Computed values

Mn₈KO₁₃ [R3̄]; r²SCAN; net moment 1.4 μB per atom
MoTi [Cmmm]; GGA-PBEsol; density of states within about 0.2 eV of the Fermi level 1.186 states/eV per atom; mean Fermi velocity 4.473 10⁵ m/s
cubic TiPbO₃; WC; hole mass (harmonic mean over directions) 0.435 m_e
SrCdLi₂H₆ [P4/mmm]; GGA-PBE; calculated band gap 0.0 eV
In₄TeSSe₂, freestanding sheet; GGA-PBEsol (remark: doubtful); ionization potential 5.8 eV
Ti3TaCo8 [R3m]; GGA-PBEsol (remark: doubtful); net moment 0.1 μB per atom
Mg₂GaAlIn₂O₈ [Pm], +1% uniaxial strain along [001]; GGA-PBE; calculated smallest direct gap 2.269 eV
Ti₂ZrHfO₈ [Pmmm], -2% biaxial strain in the (001) plane; PET-OMat-S (machine-learned potential); volume 11 Å³ per atom
Ti₂TaBa₃O₉ [P4/mmm], at 6 GPa; GGA-PBE; volume 13 Å³ per atom
SnTaSr₂O₆ [P4/mmm]; LDA; density of states within about 0.2 eV of the Fermi level 0.390 states/eV per atom
SnC [R3m]; rev-vdW-DF2; density 6.239 g/cm³; mean distance to the nearest neighbour 2.169 Å; lattice constant a 3.568 Å; lattice constant c 18.93 Å; mean distance from the Sn site to its 3 nearest neighbours 2.169 Å
MoZrN₂ [P4/mmm]; GGA-PBE; density of states within about 0.2 eV of the Fermi level 0.664 states/eV per atom; mean Fermi velocity 4.809 10⁵ m/s
Ag₃Na₃K₂Se₄ [Cm]; GGA-PBE (remark: doubtful); hole mass (harmonic mean over directions) 0.851 m_e
AlGaIn₂N₄ [P3m1], -1.6% biaxial strain in the (0001) plane; MACE-MPA-0 (machine-learned potential); volume 13 Å³ per atom
Mn₂SeTe [P4̄m2]; PW91 (remark: not the ground state); density of states within about 0.2 eV of the Fermi level 0.513 states/eV per atom; mean Fermi velocity 2.244 10⁵ m/s; spin polarisation near the Fermi level -36.91 %; largest spin moment on one atom 4.206 μB
Nb₂VGeSi₅ [I4mm]; r²SCAN; calculated band gap 0.0 eV
FeMn₃Si₄ [R3]; revPBE; volume 12 Å³ per atom
Nb2VCN2 [I4mm]; r²SCAN; net moment 0.3 μB per atom
marcasite-type FeP₂; GGA-PBEsol; volume 12 Å³ per atom
SnRh₂ [Pnma], -1% uniaxial strain along [010]; GGA-PBE; density of states within about 0.4 eV of the Fermi level 0.765 states/eV per atom; energy relative to the unstrained cell 0.369 meV/atom; uniaxial stress, positive in tension -0.853 GPa
Co₃W₃GeSi₂ [P6̄2m]; GGA-PBE; calculated band gap 0.0 eV
HfSSe [R3m]; rev-vdW-DF2; volume 23 Å³ per atom
D019 SnTi₃, +1.5% shear strain between [11-20] and [0001]; GGA-PBEsol; mean distance to the nearest neighbour 2.856 Å; shortest distance from Ti to its first shell of neighbours 2.840 Å; longest distance from Ti to its first shell of neighbours 2.967 Å
Sn2NP [R-3m]; GGA-PBE; density 6.547 g/cm³; mean distance to the nearest neighbour 2.570 Å; lattice constant a 3.708 Å; lattice constant c 18.05 Å; mean distance from the Sn site to its 3 nearest neighbours 2.519 Å